Simulation summary

r2SCAN+rVV10 predicts that the band of the twist of GeH2 bonded to Ge and Si (one mode per cell) at the reacting site after the step Ge2H6(g) → Ge2H5* + H* (at two bonded surface atoms (bare Si and bare Si)) on otherwise H-terminated Si(110) (cell area 1.3 nm²) (remark: not checked against measurements; the product may have lower forms) has an IR intensity per cell from the dynamic dipole normal to the surface of 11 km/mol.
r2SCAN+rVV10 gives the band of the bend of OH bonded to Si (mixed with the motion of the slab's own bonds; Si-O stretch of OH bonded to Si; the lower in wavenumber of 2 such; one mode per cell) at the reacting site after the step Mg-O-H* + HfCl4 → Mg-O-HfCl3* + HCl (earlier: MgCp2 binds at O-H and loses Cp as CpH, then H2O replaces the grafted group's Cp with OH, releasing CpH) on α-cristobalite SiO2(101) with a single-silanol density of 4.9 nm⁻² (cell area 1.6 nm²) (remark: not checked against measurements; the product may have lower forms; less sure, as it couples to atoms that were held) an IR intensity per cell from the dynamic dipole normal to the surface of 0.0 km/mol.